With PET-MAD-S 1.6 (machine-learned potential), we obtain for a neutral Ba interstitial in BaPd2As2 (P2/m) (30-atom cell, from the pure elements) a defect formation energy of 1.3 eV.
Calculations on a neutral In vacancy (VIn) (site 2 of 3) in ordered In0.75Ga0.25As0.5Sb0.5 (Pm) (32-site supercell, all Δμ = 0 relative to the elemental phases) with revPBE (remark: doubtful: it includes the strain energy of another functional's geometry) yield a defect formation energy of 0.4 eV.